gas-phase formation of PtClF$_5$ and SiH$_2$ClF from PtF$_6$ and SiH$_2$Cl$_2$ via ligand exchange; ωB97M-V//ωB97X-D3(BJ) (remark: not checked against measurements; a lower saddle may exist; strong spin-orbit coupling is left out); transition-state enthalpy at 298 K (relative to the separated reactants, triplet path, step 2 of 2) -72.5 kJ/mol